{"formula": "Ga₄YSr", "sg": "I4̄m2", "xc": "r2SCAN+SOC", "DOS near EF (about ±0.2 eV) [states/eV per atom]": 0.523}
{"formula": "VTe₄", "sg": "P4/nbm", "xc": "r²SCAN", "DOS near EF (about ±0.2 eV) [states/eV per atom]": 0.162, "degree of spin polarisation around EF [%]": 34.28, "largest local spin magnetic moment μ_spin [Bohr magnetons]": 1.791}
{"formula": "Ni₂Pt₃Co(0 1 0) surface", "sg": "Cmmm", "case": "17.0-Å-thick slab", "xc": "r²SCAN", "DOS near EF (about ±0.2 eV) [states/eV per atom]": 0.979, "degree of spin polarisation around EF [%]": -65.33, "largest local spin magnetic moment μ_spin [Bohr magnetons]": 2.256}
{"formula": "CoY₃Te(1 1 0) surface", "sg": "P2₁/m", "case": "6.9-Å-thick slab", "xc": "vdW-DF2", "DOS near EF (about ±0.2 eV) [states/eV per atom]": 1.128}
{"formula": "Zn₃Cu₂AuHf₃", "sg": "P6̄2m", "xc": "BEEF-vdW", "DOS near EF (about ±0.2 eV) [states/eV per atom]": 0.685}
{"formula": "AuMgBa(1 0 1) surface", "sg": "P4/nmm", "case": "4.0-Å-thick slab", "xc": "HSE06", "remark": "doubtful", "DOS near EF (about ±0.2 eV) [states/eV per atom]": 0.430}
{"formula": "Y4ZnC2Bi", "sg": "P-6m2", "case": "(11-20) surface, 9.1 Å film", "xc": "r2SCAN+SOC", "DOS near EF (about ±0.2 eV) [states/eV per atom]": 0.298}
{"formula": "CuNiCo₂", "sg": "R3m", "xc": "HSE12s", "DOS near EF (about ±0.2 eV) [states/eV per atom]": 0.278, "degree of spin polarisation around EF [%]": -28.72, "largest local spin magnetic moment μ_spin [Bohr magnetons]": 2.200}
{"formula": "YScPd2Ga2", "sg": "P-3m1", "case": "(11-20) surface, 8.8 Å film", "xc": "r²SCAN", "DOS near EF (about ±0.2 eV) [states/eV per atom]": 0.786}
{"formula": "SrAgZn2In", "sg": "Imm2", "case": "(100) surface, 4.3 Å film", "xc": "HISS", "DOS near EF (about ±0.2 eV) [states/eV per atom]": 0.569}
{"formula": "LaMgSi₂(1 1 0) surface", "sg": "I4₁/amd", "case": "6.0-Å-thick slab", "xc": "PBEsol", "DOS near EF (about ±0.2 eV) [states/eV per atom]": 0.519}
{"formula": "Al₂CuNi₂(112̄0) surface", "sg": "R3m", "case": "6.7-Å-thick slab", "xc": "r²SCAN", "DOS near EF (about ±0.2 eV) [states/eV per atom]": 0.615}
{"formula": "AlGaZn₂La", "sg": "Imm2", "xc": "mBEEF", "DOS near EF (about ±0.2 eV) [states/eV per atom]": 0.281}
{"formula": "body-centered cubic sodium", "xc": "r2SCAN+D3(BJ)", "DOS near EF (about ±0.2 eV) [states/eV per atom]": 0.442, "average band velocity magnitude at EF [10⁵ m/s]": 11.20}
{"formula": "VNbO4", "sg": "P-421m", "case": "(100) surface, 9.4 Å film", "xc": "PBEsol", "DOS near EF (about ±0.2 eV) [states/eV per atom]": 0.417, "degree of spin polarisation around EF [%]": 94.44, "largest local spin magnetic moment μ_spin [Bohr magnetons]": 1.805}
{"formula": "SnMn(101̄0) surface", "sg": "P6/mmm", "case": "7.7-Å-thick slab", "xc": "PBEsol", "DOS near EF (about ±0.2 eV) [states/eV per atom]": 0.896, "degree of spin polarisation around EF [%]": 8.56, "largest local spin magnetic moment μ_spin [Bohr magnetons]": 2.815}